{"formula": "RbHgSbSe3", "sg": "P2_1/c, No. 14", "xc": "SCAN", "remark": "doubtful: it includes the strain energy of another functional's geometry", "heat of formation [eV/atom]": -0.59}
{"formula": "LaCeInGe2", "sg": "Cmmm", "xc": "LDA", "remark": "doubtful: it includes the strain energy of another functional's geometry", "heat of formation [eV/atom]": -0.70}